First-principles data

HSE06 predicts that the Ge_In-Mg_In associate in cubic indium oxide (charge +1, spin 1/2, on the In site with 6 O at a mean 2.18 Å and the In site with 6 O at a mean 2.19 Å, about C1 symmetry, nucleus: In with 6 O at 2.14 to 2.27 Å, 4.59 Å from the atom with the most spin) (remark: a lower, rearranged state exists) has an indium-115 quadrupole coupling constant eQV_zz/h of 109 MHz, an EFG asymmetry parameter η of 0.68, an atomic spin population (Voronoi partitioning) of 0.001 electrons, a s contribution to the site's PAW-sphere spin magnetisation of -0.002 electrons, a p-projected spin magnetization within the atom's PAW sphere of 0.001 electrons and a d-orbital spin population in the atom's PAW sphere of 0.003 electrons.